compound, symmetry, method, result
VPd3, No. 166, MVS, average DOS within approximately ±0.4 eV of the Fermi level 1.102 states/eV per atom; spin polarisation near the Fermi level 70.09 %; largest atomic spin magnetic moment 1.690 Bohr magnetons
Pt4NiHg, No. 123, r2SCAN meta-GGA, average DOS within approximately ±0.4 eV of the Fermi level 0.713 states/eV per atom; spin polarisation near the Fermi level -20.05 %; highest Γ-point phonon frequency of the simulation cell 237.9 cm⁻¹; largest atomic spin magnetic moment 1.065 Bohr magnetons
Pt9Al2Ga, No. 164, HSE06 hybrid DFT, average DOS within approximately ±0.4 eV of the Fermi level 0.478 states/eV per atom
CoRh3Se8, R-3m, vdW-DF-cx, average DOS within approximately ±0.4 eV of the Fermi level 0.806 states/eV per atom
In3AlP2Sb2, No. 6, BEEF-vdW, average DOS within approximately ±0.4 eV of the Fermi level 0.033 states/eV per atom
hcp Au, P63/mmc, SCAN+rVV10, average DOS within approximately ±0.4 eV of the Fermi level 0.281 states/eV per atom
Zr2Pd4HgAu, Cmmm, rev-vdW-DF2, average DOS within approximately ±0.4 eV of the Fermi level 0.481 states/eV per atom
TiGe, No. 63, OFR2, average DOS within approximately ±0.4 eV of the Fermi level 0.508 states/eV per atom